Calculated properties

## C₈H₄P₂ (P2₁/c, monoclinic)
PET-MAD-S 1.6 (machine-learned potential) results
remark: doubtful: it includes the strain energy of another functional's geometry
formation energy per atom: 0.31 eV per atom

## Sr₄Ir₄Ga₂SiGe (I4mm, tetragonal), uniaxial strain ∥ [100]: +2.4%, transverse dimensions constant
TM results
average DOS within approximately ±0.4 eV of the Fermi level: 0.495 states/eV per atom

## Ni-Al-Bi compound Ni₁₂AlBi₃ (P4/mmm, tetragonal)
HSEsol results
average DOS within approximately ±0.4 eV of the Fermi level: 0.395 states/eV per atom

## YGe2 (I41/amd), +2% biaxial strain in the (001) plane
PET-OMat-S (machine-learned potential) results
atomic volume: 22.5 Å³/atom

## V-Mn-Co-Ni compound VMnCoNi (Pmmm, orthorhombic)
SevenNet-0 (machine-learned potential) results
remark: doubtful: it relaxed to a cell whose proportions differ from the given one's by over 8%
atomic volume: 11.5 Å³/atom

## MnFe3Ni12 (P4/mmm), on the lattice of MnPd3Ni12
PBEsol results
polycrystalline shear wave velocity: 3.289 km/s
Θ_D (elastic): 484.3 K

## W-Au compound WAu₃ (P6₃/mmc, hexagonal)
r2SCAN results
formation energy per atom: 0.57 eV per atom

## Ti-Au compound TiAu₄ (Pnma, orthorhombic)
r²SCAN+SOC results
average DOS within approximately ±0.4 eV of the Fermi level: 0.420 states/eV per atom

## Sb3Se4 (P63/m)
HSEsol results
average DOS within approximately ±0.4 eV of the Fermi level: 0.379 states/eV per atom

## C6H4BrNO (P21), at 2 GPa
r²SCAN+D3(BJ) results
lowest zone-centre optic mode frequency (negative when imaginary): 55.39 cm⁻¹

## MnGe₃SSe₃ (Cm, monoclinic)
HSE06 results
remark: not the ground state
largest local spin magnetic moment μ_spin: 4.484 Bohr magnetons

## BaSrCd4O6 (C2/m)
HSE06 results
computed direct band gap: 2.311 eV

## Ba₃Sr₃Pb₂SbGe₃ (C2, monoclinic)
r²SCAN+SOC results
average DOS within approximately ±0.4 eV of the Fermi level: 0.493 states/eV per atom

## CsRb2IrO4 (I-4m2)
HSE06 results
largest local spin magnetic moment μ_spin: 0.974 Bohr magnetons

## Nb-V-Au compound Nb₂VAu₂ (I4/mmm, tetragonal)
PET-MAD-S 1.6 (machine-learned potential) results
remark: without LO-TO splitting
highest optical phonon frequency at Γ: 259 cm⁻¹

## ruthenium germanide Ru₃Ge (P6₃/mmc, hexagonal)
HSE06 results
lowest zone-centre optic mode frequency (negative when imaginary): -125.8 cm⁻¹